First-principles data

Task: estimate the ωB97X-D3(BJ) result for the product complex for the gas-phase abstraction reaction MoO₂F₂ + H → MoO₂F + HF (spin-1/2 state).
Answer: Mo-F distance (bond that the reaction breaks) 2.23 Å, Mo-F Mayer bond order (bond that the reaction breaks) 0.28, H-F distance (bond that the reaction forms) 0.98 Å and H-F Mayer bond order (bond that the reaction forms) 0.79

Task: estimate the PBEsol result for the TiSi₂(001)/N/TiSi₂(001) sandwich structure (C54 TiSi₂, 6.8 N atoms per nm²) (bottom layer first, close-packed atomic rows parallel, lattice parameters ordered a < b < c) (remark: the same calculation in r2SCAN missed its lab check; an idealized interface).
Answer: work of separation (at the weakest cut) 2.42 J/m²

Task: estimate the HSE06 at r²SCAN's lattice result for Be incorporated on the Ga sublattice complexed with Cl incorporated on the O sublattice (Be_Ga–Cl_O) in monoclinic gallium oxide (charge 0, at a 4-fold site of Ga and a 3-fold site of O, Cs symmetry, local vibrational mode: the 2nd highest of 2) (remark: its lab check passed, but had no case like this; may lie within the host's longitudinal optical band).
Answer: harmonic wavenumber 827 cm-1

Task: estimate the scalar-relativistic CCSD(T) result for a pair of neutral Y and Zr atoms in vacuum (lowest-energy state found, classical scattering from the repulsive branch, as a function of c.m. collision energy) (remark: not checked against measurements).
Answer: momentum-transfer cross section (at 100 eV) 4.93 Å², momentum-transfer cross section (at 300 eV) 3.12 Å² and momentum-transfer cross section (at 1000 eV) 1.66 Å²

Task: estimate the r²SCAN with HSE06 band edges result for Bi on Zr's site in HfZrO4 (P21) (an ordered alloy, with the pure elements as reservoirs) (remark: not checked against measurements).
Answer: formation energy with Fermi level in mid gap 7.94 eV and most stable charge with Fermi level in mid gap -1 e

Task: estimate the CCSD(T)//ωB97X-D3(BJ) result for the gas-phase dissociative ionization e⁻ + InMe(OMe)2 → InMe(OMe)⁺ + OCH3 + 2 e⁻ (remark: not checked against measurements).
Answer: thermochemical threshold energy at 0 K 9.79 eV

Q: What does HSE06 give for one F atom replacing one O atom in amorphous In-Ga-Zn oxide (In:Ga:Zn atomic ratio 5:1:6) (In–O bond distances of 2.14, 2.20 and 2.21 Å at this oxygen site before the defect is introduced) (remark: a learned potential made the glass; not checked against measurements; one site in one model)?
A: The reaction energy of filling the O vacancy (negative if favourable) (from ½F2, charge 0 when empty and +1 when filled, Fermi level at the conduction band minimum) is -4.31 eV and the reaction energy of filling the O vacancy (negative if favourable) (from ½F2, charge +2 when empty and +1 when filled, Fermi level at the conduction band minimum) is -3.96 eV.

Task: estimate the r²SCAN+rVV10 result for a bilayer of GaSe-type Ga2SSe (Se-Ga-Ga-S from the bottom) on H-MoTe2 midway between AbA BaaB and AbA CbbC stacking (sites lettered from the bottom, anions in capitals, strained to a common lattice) (remark: not checked against measurements).
Answer: energy relative to AbA BaaB stacking 20.52 meV per unit cell, interlayer spacing between the facing atomic planes 3.585 Å and electrostatic potential step (vacuum above minus below) -167.8 mV